crystal	case	method	remark	electron affinity (EA) [eV]
GeSSe	2D sheet, biaxial in-plane strain ε = -1.6%	RPBE+D3	doubtful	5.30
BiSbTe3	2D sheet	HSE06@PBE	doubtful	4.05
WMoO6	2D sheet, biaxial in-plane strain ε = +1.5%	PBEsol+U	doubtful	7.48
HfSnSeS3	2D sheet, +2% uniaxial strain along the shortest lattice vector	DFT (PBE)	-	6.40
PbBr2	2D sheet	DFT-LDA	-	4.46
HfTiS2Se2	2D sheet	r2SCAN meta-GGA	-	5.45
ScGe2SbS5	sheet	DFT (PBEsol)	doubtful	4.47
GeBiGaSe4	sheet	HSE06@PBE	-	4.61
CrSBr	2D sheet, +2.4% in-plane uniaxial strain perpendicular to the shortest lattice vector, other dimensions fixed	MS2	-	5.15
LiInCl4	sheet	DFT (PBEsol)	-	4.65
W2MoS3Se3	2D sheet, uniaxial ΔL/L0 = -1.2% along the in-plane direction orthogonal to a shortest lattice vector	DFT (PBE)	doubtful	3.51
CdSn3O4	2D sheet, cell parameters taken from MgSn3O4	r2SCAN meta-GGA	doubtful	4.13
GeSe	2D sheet, biaxial in-plane strain ε = +0.5%	DFT-LDA	doubtful	3.71
GeInSbTe4	sheet	r2SCAN meta-GGA	-	4.85
H2CdO2	2D sheet, biaxial in-plane strain ε = +2%	DFT (PBEsol)	-	2.19
ZrPtS4	2D sheet, +1.6% uniaxial strain along the shortest lattice vector	DFT (PBEsol)	-	5.33